Formula & Space group & System & Theory & Remark & Result \\
\hline
Ba2Ir2BGe2 & No. 12 & (010) surface plane, 8.6-Å-thick slab & r2SCAN+SOC & doubtful: it includes the strain energy of another functional's geometry & specific surface energy 1.1 J/m2 \\
Nb2TiC3 & No. 12 & (010) surface plane, 9.3-Å-thick slab & HSE06 hybrid DFT & - & vacuum work function 3.8 eV \\
FeAl (iron monoaluminide) & No. 74 & (010) surface plane, 8.0-Å-thick slab & HSE06 hybrid DFT & - & density of states N(E) averaged over approximately EF ± 0.2 eV 0.230 states/eV per atom; spin polarization near the Fermi level -3.87 %; max. atomic spin moment ms 3.119 μ_B \\
Nb2Mo6CN7 & No. 156 & P-on-N substitution (site 6 of 7), P doping level: 14.3% & WC & - & density of states N(E) averaged over approximately EF ± 0.4 eV 0.374 states/eV per atom \\